Calculated properties

SrPd2As2 (I4/mmm) was studied in r2SCAN, where its reflectivity for light of wavelength 450 nm equals 46 %, its reflectivity for light of wavelength 550 nm equals 44 %, its reflectivity for light of wavelength 633 nm equals 51 % and its reflectivity for light of wavelength 650 nm equals 49 %.
rhombohedral strontium zinc oxide (#166) was studied in r2SCAN, where its bulk modulus B equals 65 GPa.